orthorhombic NaIn(TeO₃)₂ (Pbca) / r2SCAN shifted to the HSE06 gap / refractive index along the a axis at 589 nm: 2.03 / nb(589 nm): 2.01 / refractive index along the c axis at 589 nm: 2.02
CuNiZrTe3 (C2/m) / r2SCAN / g(EF): 0.41 per eV per atom